Compound	Symmetry	Case	Method	Remark	Result
SnPbBr4	P2/m	+5.4% shear strain between [010] and [001]	rVV10	doubtful	harmonic mean of the directional hole effective masses 0.891 m0
Ba2Cl3Hf2N3	P-4m2	-	DFT (PBE)	doubtful: the gap is so narrow that the bands may be inverted	harmonic mean of the directional hole effective masses 0.600 m0
AlN (aluminum nitride)	P6_3/mmc	-	r2SCAN+rVV10	-	harmonic mean of the directional hole effective masses 1.957 m0
ordered Sn0.25Si0.75C	Amm2	-1.6% [100] uniaxial strain	DFT (PBEsol)	-	harmonic mean of the directional hole effective masses 0.462 m0; energy relative to the unstrained structure 3.618 meV/atom; uniaxial normal stress (compression negative) -6.213 GPa
Ba2O8Si2Zr	P4bm	(001) biaxial strain, ε = -3%	DFT (PBE)	doubtful	harmonic mean of the directional hole effective masses 3.118 m0
BiO4Se2Y3	Amm2	(010) biaxial strain, ε = -1%	revPBE	-	harmonic mean of the directional hole effective masses 0.632 m0
Al2LaO6Y	P2_1/c	-	LAK	-	harmonic mean of the directional hole effective masses 1.612 m0
HfO6SnSr2	Fm-3m	-	r2SCAN meta-GGA	-	harmonic mean of the directional hole effective masses 1.192 m0
ordered Na0.5Li0.5Ta0.5Nb0.5O3	R3	-	DFT (PBEsol)	-	harmonic mean of the directional hole effective masses 2.754 m0
AsCaPZn2	P3m1	-	DFT (PBEsol)	-	harmonic mean of the directional hole effective masses 0.183 m0
B1 magnesium telluride	-	-	AM05	-	harmonic mean of the directional hole effective masses 0.435 m0
ordered Mg0.5Zn0.5O	C2/m	-	r2SCAN meta-GGA	doubtful	harmonic mean of the directional hole effective masses 0.972 m0